Calculations on the (100) surface of CoMnS3 in P21/m (17.0 Å film) with r²SCAN yield an average DOS within approximately ±0.2 eV of the Fermi level of 0.295 states/eV per atom, a spin polarization near E_F of 99.81 % and a max. atomic spin moment m_s of 3.732 Bohr magnetons.